Task: estimate the r2SCAN result for a neutral As vacancy in Al4PAsSb2 in I-4 (40-atom cell).
Answer: M_tot per cell 1 Bohr magnetons and maximum spin magnetic moment on a single atom 0.060 Bohr magnetons

Q: What does r²SCAN+rVV10 give for Ca substituting for Rb (10-fold site) in Rb5CoTeO2 in P4/mmm (1 in 20) (remark: doubtful: the moment doesn't fit the electron count, so bands are partly filled on this k-mesh)?
A: The M_tot per cell is 8.5 Bohr magnetons and the maximum spin magnetic moment on a single atom is 1.776 Bohr magnetons.

Task: estimate the AM05 result for a neutral zinc-on-tellurium antisite defect (Zn_Te) (site 3 of 3) in Mg1 Se1 Te3 Zn3 in R3m, no. 160 (32-atom cell).
Answer: M_tot per cell 0.000 Bohr magnetons and maximum spin magnetic moment on a single atom 0.000 Bohr magnetons

Q: What does r2SCAN give for Ti substituting for Cr (8-fold site) in Cr5BSi3 in P63/mcm (1 in 20) (remark: doubtful)?
A: The M_tot per cell is 18.78 Bohr magnetons.

Q: What does r²SCAN+D3(BJ)-ATM give for neutral copper at an interstitial site (Cu_i) in Cs2 Na1 O4 V1 in P2_1/m, no. 11 (32-atom cell)?
A: The M_tot per cell is 1 Bohr magnetons and the maximum spin magnetic moment on a single atom is 0.361 Bohr magnetons.

Q: What does MVS give for a lead dopant on a bismuth site (Pb_Bi) in Bi1 La1 O2 Te1 in I4mm, no. 107 (1 in 5) (remark: doubtful: the moment doesn't fit the electron count, so bands are partly filled on this k-mesh)?
A: The M_tot per cell is 0.740 Bohr magnetons and the maximum spin magnetic moment on a single atom is 0.084 Bohr magnetons.

Task: estimate the r2SCAN result for a scandium dopant on a tungsten site (Sc_W) in triclinic copper(II) tungstate (1 in 4) (remark: not the ground state; doubtful: two programs disagree under PBEsol).
Answer: M_tot per cell 3.003 Bohr magnetons

Q: What does PBEsol give for a chlorine dopant on a sulfur site (Cl_S) (site 3 of 4) in As1 Cu1 Pb1 S3 in Pmn2_1, no. 31 (1 in 12)?
A: The M_tot per cell is 0.961 Bohr magnetons and the maximum spin magnetic moment on a single atom is 0.208 Bohr magnetons.

Q: What does PBEsol give for an aluminum dopant on a tin site (Al_Sn) in Cd2 O6 Si1 Sn1 in R3, no. 146 (1 in 4)?
A: The M_tot per cell is 1 Bohr magnetons and the maximum spin magnetic moment on a single atom is 0.080 Bohr magnetons.

Task: estimate the PBEsol result for Cu substituting for Ni in PdNiF6 in R-3 (1 in 4).
Answer: M_tot per cell 7 Bohr magnetons and maximum spin magnetic moment on a single atom 1.558 Bohr magnetons

Q: What does LDA give for a neutral N vacancy (next to 3 Al and 1 In) in ScInAl2N4 in P3m1 (32-atom cell) (remark: doubtful)?
A: The M_tot per cell is 0.195 Bohr magnetons and the maximum spin magnetic moment on a single atom is 0.029 Bohr magnetons.

Task: estimate the PBEsol+SOC result for a manganese dopant on an aluminum site (Mn_Al) in double perovskite strontium aluminum tantalate (1 in 4) (remark: doubtful).
Answer: M_tot per cell 3.987 Bohr magnetons and maximum spin magnetic moment on a single atom 3.513 Bohr magnetons

Q: What does PBEsol give for a nickel dopant on a manganese site (Ni_Mn) in F6 Mn1 Na1 Rb2 in I4/mmm, no. 139 (1 in 4) (remark: doubtful: the moment doesn't fit the electron count, so bands are partly filled on this k-mesh)?
A: The M_tot per cell is 13.17 Bohr magnetons and the maximum spin magnetic moment on a single atom is 3.120 Bohr magnetons.

Q: What does r2SCAN give for a lead dopant on a tantalum site (Pb_Ta) in M'-yttrium orthotantalate in P2/c, no. 13 (1 in 4)?
A: The M_tot per cell is 1 Bohr magnetons and the maximum spin magnetic moment on a single atom is 0.251 Bohr magnetons.

Task: estimate the PBEsol+U result for Te substituting for Br (4-fold site) in Na2FeBr4 in Cmmm (1 in 16).
Answer: M_tot per cell 17 Bohr magnetons and maximum spin magnetic moment on a single atom 3.771 Bohr magnetons

Task: estimate the r2SCAN result for a neutral O vacancy (next to 1 Hf and 2 Mo) in HfMoO4 in Cmmm (24-atom cell).
Answer: M_tot per cell 8 Bohr magnetons and maximum spin magnetic moment on a single atom 1.243 Bohr magnetons